crystal; space group; measured; method; remark; result
CeZnSbO; P4/nmm; -; r2SCAN+rVV10; the magnetic order is undecided; "highest magnetic moment on any atom 0.92 μB; J_s 0.14 T; absolute value of the spin polarization at E_F 83 %; FM stabilisation energy against the most favourable competing order 3 meV per magnetic atom"
TiHCl; R-3m; -; r2SCAN; -; "highest magnetic moment on any atom 0.86 μB; J_s 0.00 T; FM stabilisation energy against the most favourable competing order -46 meV per magnetic atom"
CrF3 (chromium(III) fluoride); R-3c; ordered moment = 3 μB (rhombohedral VF3 type, for Cr, neutron diffraction); r2SCAN+U; -; "highest magnetic moment on any atom 2.40 μB; J_s 0.00 T; FM stabilisation energy against the most favourable competing order -7.2 meV per magnetic atom"
Ni2Rh3; C2/m; -; r2SCAN; -; "highest magnetic moment on any atom 0.70 μB; J_s 0.00 T; absolute value of the spin polarization at E_F 0.00 %; FM stabilisation energy against the most favourable competing order -5 meV per magnetic atom"